Calculated properties

When Ca2Mg3In5 [Ibam, no. 72] is calculated with r2SCAN, the plasma frequency ωp is 3.61 eV, the root mean square (RMS) electron velocity on the Fermi surface is 7.15 ×10⁵ m/s, the ρλ is 28.6 ×10⁻¹⁶ Ω m², the minimum plasma frequency is 1.96 eV, the largest principal value of ωp is 4.33 eV and the resistivity × MFP along the best axis is 20.8 ×10⁻¹⁶ Ω m².